First-principles data

According to HSE06, Mg4Te3S (space group P-43m) has a hole Fermi surface complexity factor (HSE06) of 1.9, a minimum effective mass of holes over all directions at the HSE06 level of 1.03 m₀, a largest eigenvalue of the HSE06 hole effective mass tensor of 1.03 m₀, a minimum vertical separation between the two highest valence bands near the VBM (HSE06) of 0.00 eV, an assured N$_{v}$*K* for holes (HSE06) of 1.9 and an assured hole density-of-states effective mass (HSE06) of 1.56 m₀.

At the HSE06 level, Dy$_{4}$Te$_{3}$S$_{4}$ (space group C2/m, monoclinic) (remark: without spin-orbit coupling) shows a hole Fermi surface complexity factor (HSE06) of 3.9, a minimum effective mass of holes over all directions at the HSE06 level of 0.34 m₀, a largest eigenvalue of the HSE06 hole effective mass tensor of 2.58 m₀, a minimum vertical separation between the two highest valence bands near the VBM (HSE06) of 0.27 eV, an assured N$_{v}$*K* for holes (HSE06) of 2.2 and an assured hole density-of-states effective mass (HSE06) of 1.08 m₀.

According to HSE06, Zn$_{2}$GeSiAs$_{4}$ (space group I$\bar{4}$, tetragonal) has a hole Fermi surface complexity factor (HSE06) of 1.0, a minimum effective mass of holes over all directions at the HSE06 level of 0.30 m₀, a largest eigenvalue of the HSE06 hole effective mass tensor of 0.42 m₀, a minimum vertical separation between the two highest valence bands near the VBM (HSE06) of 0.07 eV, an assured N$_{v}$*K* for holes (HSE06) of 1.0 and an assured hole density-of-states effective mass (HSE06) of 0.36 m₀.

At the HSE06 level, CdGa4As4S (space group R3m) shows a hole Fermi surface complexity factor (HSE06) of 1.5, a minimum effective mass of holes over all directions at the HSE06 level of 0.22 m₀, a largest eigenvalue of the HSE06 hole effective mass tensor of 10.77 m₀, a minimum vertical separation between the two highest valence bands near the VBM (HSE06) of 0.16 eV, an assured N$_{v}$*K* for holes (HSE06) of 1.5 and an assured hole density-of-states effective mass (HSE06) of 0.43 m₀.

According to HSE06, CuHgInTe$_{3}$ (space group Cm, monoclinic) has a hole Fermi surface complexity factor (HSE06) of 0.9, a minimum effective mass of holes over all directions at the HSE06 level of 0.23 m₀, a largest eigenvalue of the HSE06 hole effective mass tensor of 0.80 m₀, a minimum vertical separation between the two highest valence bands near the VBM (HSE06) of 0.02 eV, an assured N$_{v}$*K* for holes (HSE06) of 0.9 and an assured hole density-of-states effective mass (HSE06) of 0.36 m₀.

According to HSE06, InAsSe (space group Pnma, orthorhombic) has a hole Fermi surface complexity factor (HSE06) of 2.8, a minimum effective mass of holes over all directions at the HSE06 level of 0.34 m₀, a largest eigenvalue of the HSE06 hole effective mass tensor of 1.86 m₀, a minimum vertical separation between the two highest valence bands near the VBM (HSE06) of 0.00 eV, an assured N$_{v}$*K* for holes (HSE06) of 2.8 and an assured hole density-of-states effective mass (HSE06) of 1.18 m₀.

At the HSE06 level, TlCuZrSe$_{3}$ (space group Cmcm, orthorhombic) shows a hole Fermi surface complexity factor (HSE06) of 3.3, a minimum effective mass of holes over all directions at the HSE06 level of 0.22 m₀, a largest eigenvalue of the HSE06 hole effective mass tensor of 24.57 m₀, a minimum vertical separation between the two highest valence bands near the VBM (HSE06) of 0.19 eV, an assured N$_{v}$*K* for holes (HSE06) of 2.9 and an assured hole density-of-states effective mass (HSE06) of 0.93 m₀.

At the HSE06 level, alpha-AgSbS2 (space group C2/c) shows a hole Fermi surface complexity factor (HSE06) of 3.1, a minimum effective mass of holes over all directions at the HSE06 level of 0.93 m₀, a largest eigenvalue of the HSE06 hole effective mass tensor of 1.83 m₀, a minimum vertical separation between the two highest valence bands near the VBM (HSE06) of 0.13 eV, an assured N$_{v}$*K* for holes (HSE06) of 2.4 and an assured hole density-of-states effective mass (HSE06) of 1.60 m₀.

At the HSE06 level, InGa$_{2}$N$_{3}$ (space group Cmc2$_{1}$, orthorhombic) shows a hole Fermi surface complexity factor (HSE06) of 1.7, a minimum effective mass of holes over all directions at the HSE06 level of 1.36 m₀, a largest eigenvalue of the HSE06 hole effective mass tensor of 1.54 m₀, a minimum vertical separation between the two highest valence bands near the VBM (HSE06) of 0.01 eV, an assured N$_{v}$*K* for holes (HSE06) of 1.7 and an assured hole density-of-states effective mass (HSE06) of 2.06 m₀.

At the HSE06 level, HoInTe2 (space group R-3m) (remark: without spin-orbit coupling) shows a hole Fermi surface complexity factor (HSE06) of 1.0, a minimum effective mass of holes over all directions at the HSE06 level of 0.11 m₀, a largest eigenvalue of the HSE06 hole effective mass tensor of 0.19 m₀, a minimum vertical separation between the two highest valence bands near the VBM (HSE06) of 1.75 eV, an assured N$_{v}$*K* for holes (HSE06) of 1.0 and an assured hole density-of-states effective mass (HSE06) of 0.15 m₀.

At the HSE06 level, Cd4Te3Se (space group P-43m) shows a hole Fermi surface complexity factor (HSE06) of 1.9, a minimum effective mass of holes over all directions at the HSE06 level of 0.57 m₀, a largest eigenvalue of the HSE06 hole effective mass tensor of 0.57 m₀, a minimum vertical separation between the two highest valence bands near the VBM (HSE06) of 0.00 eV, an assured N$_{v}$*K* for holes (HSE06) of 1.9 and an assured hole density-of-states effective mass (HSE06) of 0.86 m₀.

At the HSE06 level, GaAlP$_{2}$ (space group P$\bar{4}$m2, tetragonal) shows a hole Fermi surface complexity factor (HSE06) of 2.0, a minimum effective mass of holes over all directions at the HSE06 level of 0.58 m₀, a largest eigenvalue of the HSE06 hole effective mass tensor of 0.62 m₀, a minimum vertical separation between the two highest valence bands near the VBM (HSE06) of 0.02 eV, an assured N$_{v}$*K* for holes (HSE06) of 2.0 and an assured hole density-of-states effective mass (HSE06) of 0.94 m₀.

At the HSE06 level, LaCuOTe (space group P4/nmm, tetragonal) shows a hole Fermi surface complexity factor (HSE06) of 1.2, a minimum effective mass of holes over all directions at the HSE06 level of 0.35 m₀, a largest eigenvalue of the HSE06 hole effective mass tensor of 1.99 m₀, a minimum vertical separation between the two highest valence bands near the VBM (HSE06) of 0.31 eV, an assured N$_{v}$*K* for holes (HSE06) of 1.2 and an assured hole density-of-states effective mass (HSE06) of 0.54 m₀.

At the HSE06 level, PtGeSe (space group Pca2$_{1}$, orthorhombic) shows a hole Fermi surface complexity factor (HSE06) of 2.6, a minimum effective mass of holes over all directions at the HSE06 level of 0.23 m₀, a largest eigenvalue of the HSE06 hole effective mass tensor of 0.59 m₀, a minimum vertical separation between the two highest valence bands near the VBM (HSE06) of 0.23 eV, an assured N$_{v}$*K* for holes (HSE06) of 2.5 and an assured hole density-of-states effective mass (HSE06) of 0.58 m₀.

At the HSE06 level, bytízite (Cu$_{3}$SbSe$_{3}$) shows a hole Fermi surface complexity factor (HSE06) of 1.2, a minimum effective mass of holes over all directions at the HSE06 level of 0.32 m₀, a largest eigenvalue of the HSE06 hole effective mass tensor of 1.21 m₀, a minimum vertical separation between the two highest valence bands near the VBM (HSE06) of 0.11 eV, an assured N$_{v}$*K* for holes (HSE06) of 1.2 and an assured hole density-of-states effective mass (HSE06) of 0.66 m₀.

According to HSE06, Cu2CdGeTe2S2 (space group C2) has a hole Fermi surface complexity factor (HSE06) of 1.0, a minimum effective mass of holes over all directions at the HSE06 level of 0.26 m₀, a largest eigenvalue of the HSE06 hole effective mass tensor of 1.19 m₀, a minimum vertical separation between the two highest valence bands near the VBM (HSE06) of 0.07 eV, an assured N$_{v}$*K* for holes (HSE06) of 1.0 and an assured hole density-of-states effective mass (HSE06) of 0.47 m₀.

According to HSE06, Ag2ZnSnS4 (space group I-42m) has a hole Fermi surface complexity factor (HSE06) of 2.0, a minimum effective mass of holes over all directions at the HSE06 level of 0.76 m₀, a largest eigenvalue of the HSE06 hole effective mass tensor of 0.90 m₀, a minimum vertical separation between the two highest valence bands near the VBM (HSE06) of 0.02 eV, an assured N$_{v}$*K* for holes (HSE06) of 2.0 and an assured hole density-of-states effective mass (HSE06) of 1.33 m₀.

At the HSE06 level, Mg$_{2}$SnSiAs$_{4}$ (space group I$\bar{4}$, tetragonal) shows a hole Fermi surface complexity factor (HSE06) of 1.0, a minimum effective mass of holes over all directions at the HSE06 level of 0.48 m₀, a largest eigenvalue of the HSE06 hole effective mass tensor of 0.68 m₀, a minimum vertical separation between the two highest valence bands near the VBM (HSE06) of 0.04 eV, an assured N$_{v}$*K* for holes (HSE06) of 1.0 and an assured hole density-of-states effective mass (HSE06) of 0.59 m₀.

According to HSE06, AgMg$_{2}$InS$_{4}$ (space group Cm, monoclinic) has a hole Fermi surface complexity factor (HSE06) of 4.4, a minimum effective mass of holes over all directions at the HSE06 level of 0.39 m₀, a minimum vertical separation between the two highest valence bands near the VBM (HSE06) of 0.32 eV, an assured N$_{v}$*K* for holes (HSE06) of 3.4 and an assured hole density-of-states effective mass (HSE06) of 2.16 m₀.

At the HSE06 level, PtSnS (space group P2$_{1}$3, cubic) shows a hole Fermi surface complexity factor (HSE06) of 6.5, a minimum effective mass of holes over all directions at the HSE06 level of 0.35 m₀, a largest eigenvalue of the HSE06 hole effective mass tensor of 0.35 m₀, a minimum vertical separation between the two highest valence bands near the VBM (HSE06) of 0.34 eV, an assured N$_{v}$*K* for holes (HSE06) of 6.5 and an assured hole density-of-states effective mass (HSE06) of 1.22 m₀.

According to HSE06, In2AlP3 (space group I-4m2) has a hole Fermi surface complexity factor (HSE06) of 1.2, a minimum effective mass of holes over all directions at the HSE06 level of 0.46 m₀, a largest eigenvalue of the HSE06 hole effective mass tensor of 0.59 m₀, a minimum vertical separation between the two highest valence bands near the VBM (HSE06) of 0.05 eV, an assured N$_{v}$*K* for holes (HSE06) of 1.2 and an assured hole density-of-states effective mass (HSE06) of 0.55 m₀.

According to HSE06, Ag$_{2}$MgSnTe$_{4}$ (space group I$\bar{4}$2m, tetragonal) has a hole Fermi surface complexity factor (HSE06) of 0.7, a minimum effective mass of holes over all directions at the HSE06 level of 0.48 m₀, a largest eigenvalue of the HSE06 hole effective mass tensor of 0.61 m₀, a minimum vertical separation between the two highest valence bands near the VBM (HSE06) of 0.08 eV, an assured N$_{v}$*K* for holes (HSE06) of 0.7 and an assured hole density-of-states effective mass (HSE06) of 0.41 m₀.

According to HSE06, ZnIn$_{2}$SnO$_{6}$ (space group R3, rhombohedral) has a hole Fermi surface complexity factor (HSE06) of 6.1, a minimum effective mass of holes over all directions at the HSE06 level of 3.73 m₀, a largest eigenvalue of the HSE06 hole effective mass tensor of 5.02 m₀, a minimum vertical separation between the two highest valence bands near the VBM (HSE06) of 0.00 eV, an assured N$_{v}$*K* for holes (HSE06) of 3.3 and an assured hole density-of-states effective mass (HSE06) of 7.58 m₀.

According to HSE06, Ag$_{2}$Ga$_{2}$Se$_{3}$S (space group C2, monoclinic) has a hole Fermi surface complexity factor (HSE06) of 1.1, a minimum effective mass of holes over all directions at the HSE06 level of 0.40 m₀, a largest eigenvalue of the HSE06 hole effective mass tensor of 1.00 m₀, a minimum vertical separation between the two highest valence bands near the VBM (HSE06) of 0.15 eV, an assured N$_{v}$*K* for holes (HSE06) of 1.1 and an assured hole density-of-states effective mass (HSE06) of 0.68 m₀.